| Compound | Symmetry | Case | Functional | Remark | A_iso(²⁹Si) [MHz] | Anisotropic HF interaction constant b for ²⁹Si (defined by A∥ = a + 2b) [MHz] |
|---|---|---|---|---|---|---|
| 4H-SiC | P6₃mc | pair made of a carbon-site vacancy and an oxygen dopant on a carbon site, 4H polytype, charge -1, spin 1/2, on the hexagonal site of C and the quasi-cubic site of C, about Cs symmetry, nucleus: Si with 2 C at 2.19 to 2.20 Å and 3 Si at 2.30 to 2.42 Å, with the most spin | PBEsol on HSE06 geometries | the isotropic part lacks core polarization | -609 | -3.68 |
| beta-Si₃N₄ | - | silicon–nitrogen divacancy, charge 0, spin 1/2, on the N site with 3 Si at a mean 1.73 Å, about Cs symmetry, nucleus: Si with 4 N at 1.70 to 1.77 Å, 3.41 Å from the atom with the most spin, mean of 2 alike | HSE | the isotropic part lacks core polarization | 2.38 | -0.38 |
| diamond cubic Si | Fd-3m | pair made of interstitial cobalt and an aluminum substitutional, charge 0, spin 1, about C3v symmetry, nucleus: Si with 4 Si at 2.35 to 2.36 Å, 4.58 Å from the atom with the most spin, mean of 3 alike | DD-PBE0 on HSE06 geometries | the isotropic part lacks core polarization | -3.97 | -0.68 |
| alpha-quartz SiO₂ | P3₂21 | iron dopant on a silicon site, charge -1, spin 5/2, about C2 symmetry, nucleus: Si with 4 O at 1.58 to 1.63 Å, 3.14 Å from the atom with the most spin, mean of 2 alike | HSE | the isotropic part lacks core polarization | -5.31 | -0.72 |
| sinoite (Si₂N₂O) | - | oxygen divacancy, charge +1, spin 1/2, about Cs symmetry, nucleus: Si with 1 O at 1.63 Å and 3 N at 1.71 to 1.76 Å, 2.94 Å from the atom with the most spin, mean of 2 alike | HSE | this charge is never the stable one; the isotropic part lacks core polarization | -4.75 | -0.62 |
| zinc-blende Si₀.₅Ge₀.₅ | - | interstitial fluorine, an ordered alloy, charge 0, spin 1/2, about Cs symmetry, nucleus: Si with 4 Ge at 2.40 to 2.41 Å, 5.99 Å from the atom with the most spin, mean of 6 alike | DD-PBE0 on HSE06 geometries | this charge is never the stable one; the isotropic part lacks core polarization | -11.7 | -0.52 |